Calculated properties

formula	symmetry	case	functional	remark	result
quartz (silica)	P3₂21	nearest-neighbor C_Si–v_O pair, charge -2, C1 symmetry, local vibrational mode: the only one, mostly of atoms other than the defect's C, in a phonon gap	r2SCAN	the structure may be metastable in r2SCAN	share of the mode's kinetic energy (on an O 1.44 Å from the defect's C) 0.54; share of the mode's kinetic energy (on a nearby Si) 0.29; share of the mode's kinetic energy (on the defect's C) 0.08
Si₂H₆ on Ni/Si-terminated NiSi(111) with preadsorbed acac (1.9 nm⁻²)	-	1.54 nm² cell, acac: acetylacetonate	rev-vdW-DF2	-	longest Si-H bond length within the adsorbate 1.50 Å; Si-Si bond length within the adsorbate 2.35 Å
one Mo atom filling a single Si vacancy 2.1 Å beneath the Sc-terminated (010) facet of ScSi	-	axes c < a < b, Mo relaxes off the site	rev-vdW-DF2	this method missed its lab check on pure metals; a host atom moved far off its site	substitution energy (Mo taken from solid Mo, Si returned to solid Si) 2.71 eV; segregation energy (from the like site 5.4 Å deep, negative if this site is favored) -0.51 eV
amorphous InGaZnO₄ with 6.9 OH groups/nm²	-	Al atom (bonded to 2 C and Cl, and to O of the surface) of intact adsorbed AlMe2Cl, adsorbate coverage of 0.86 per nm²	PBEsol ΔSCF on r2SCAN+rVV10 geometries	not checked against measurements; one small patch, and a learned potential made the glass; the surface is metastable, as it has a lower form; a bond of the surface opens	core-level Al 2p3/2 binding-energy shift (relative to Al bonded to 2 C and Cl in gaseous AlMe2Cl) -2.22 eV
zinc blende GeSi	-	Co_Ge, ordered structure, -1 charge state, defect concentration 1×10²⁰ cm⁻³, electron-phonon scattering neglected	r2SCAN + T-matrix and Boltzmann transport	this method missed its lab check on dopants that give free carriers; rough, as its electronic state depends on the k-points; the real, disordered material conducts heat much less well; rough, as its distortion may be an artifact of one k-point	reduction of the lattice thermal conductivity at 300 K 73 %; added thermal resistivity at 300 K 22 m K/kW
amorphous In-Ga-O with In:Ga = 3:1	-	O atom (bonded to 2 In and 1 Ga; 3.96 Å from the defect) at an O vacancy (charge +2; the missing O was bonded to 3 In; nearest metals In at 2.3 Å, In at 2.4 Å, In at 2.5 Å, In at 2.8 Å and Ga at 3.7 Å)	r2SCAN	not checked against measurements; a learned potential made the glass; without the cell's charged background, about 0.2 eV higher per unit of positive charge; with the core hole its sign may differ	initial-state O 1s binding-energy shift (relative to its element's mean in the defect-free film) 0.13 eV; initial-state O 1s binding-energy shift (relative to the same atom without the defect) 0.23 eV
gaseous ZrMe	-	name: methylzirconium	B2GP-PLYP-D3(BJ)//ωB97X-D3(BJ)	not checked against measurements; spin-contaminated	anion vertical detachment energy 0.66 eV
GaN (0001) surface, 2×2, Ga adatoms, otherwise adsorbate-free	-	reaction SiH4(g) → SiH3* + H* (dissociative adsorption; SiH3 goes to the Ga adatom and H to the Ga rest atom) at an adatom and the nearest rest atom (bare Ga and bare Ga), 1.05 nm² surface cell	rev-vdW-DF2//r2SCAN+rVV10	not checked against measurements	adsorption energy before reaction (negative if bound) -0.44 eV; reaction energy (from the separated reactants to the product, at the best site found) -1.31 eV
a-AlOF	-	reaction Al* + 3 F* + Hacac(g) → Al vacancy + AlF2(acac)(g) + HF(g) at a top Al atom (originally bonded to 4 F and 2 O), surface: rebuilt, cell area: 1.39 nm²	RPBE//r2SCAN+rVV10	r2SCAN+rVV10 missed its lab check on which materials etch; one site of one small amorphous model	overall reaction energy per atom removed 2.15 eV
zinc selenide	F4̄3m	slip by 1/2[1-10] on (111), shuffle-set slip, 10×10²⁰ valence-band holes per cubic centimeter	r2SCAN	not checked against measurements	unstable stacking fault energy (relaxed only along the normal) 821 mJ/m²; fraction of the slip at the energy's maximum (relaxed only along the normal) 0.5; greatest restoring stress (relaxed only along the normal) 6.97 GPa
the first transition state in the aqueous cleavage of the Zr-O bond of Zr(OH)3-OSi(OH)3 (a cluster model of a silicate of Zr) by F⁻	-	3 further explicit waters, etchant at 1 mol/L, a path on which the metal first binds the new group; at this point: Zr-F forms	ωB97M-V/SMD//B3LYP-D4	-	Zr-O Wiberg bond order (bond to the leaving group) 0.75; intrinsic atomic orbital charge on the central Zr 1.77 e; intrinsic atomic orbital charge on the leaving O -0.97 e; Zr-F Wiberg bond order (forming bond) 0.06
amorphous oxide with a metal composition of In:Ga:Zn = 5:1:3	-	O atom (bonded to 4 In; 3.82 Å from the defect) at an O vacancy holding one H (charge -1; as H on metal; the missing O was bonded to 1 Ga and 2 Zn; nearest metals Zn at 2.0 Å, Zn at 2.0 Å, Ga at 2.1 Å, In at 2.6 Å and Ga at 3.3 Å)	r2SCAN	not checked against measurements; a learned potential made the glass; metals trap two of the electrons, and in HSE06 such forms are almost never as stable as charge +1; without the cell's charged background, about 0.2 eV higher per unit of positive charge; with the core hole its sign may differ	initial-state O 1s binding-energy shift (relative to its element's mean in the defect-free film) 0.08 eV; initial-state O 1s binding-energy shift (relative to the same atom without the defect) -0.13 eV